Computed values

crystal  system  theory  remark  ΔE_seg from a substitutional site in bulk TiN (negative = attractive) [eV]
Al substituting for Ti at the Σ5 (310)[001] symmetric tilt grain boundary in rock-salt TiN  substituting for Ti 3.3 Å from the boundary plane, one solute atom per 0.57 nm²  DFT (r2SCAN)  not checked against measurements  0.33